First-principles data

gaseous SiH3(Me-amd), name: (N,N'-dimethylacetamidinato)silane by PBE0-D3(BJ)//ωB97X-D3(BJ) (remark: not checked against measurements; the ion is at best metastable; a dipole-bound anion wouldn't show in this basis) => adiabatic EA -0.59 eV
gaseous CH3NCH by ωB97M-V//ωB97X-D3(BJ) (remark: not checked against measurements) => adiabatic EA 0.57 eV
gaseous Fe(CO)3, name: tricarbonyliron by CCSD(T)//ωB97X-D3(BJ) (remark: not checked against measurements; spin-contaminated; a ground state's spin is unsure) => adiabatic EA 1.75 eV
gaseous SbClBr, name: bromochloroantimony by ωB97M-V//ωB97X-D3(BJ) (remark: not checked against measurements; a ground state's spin is unsure) => adiabatic EA 1.88 eV, first VDE of the corresponding monoanion 3.57 eV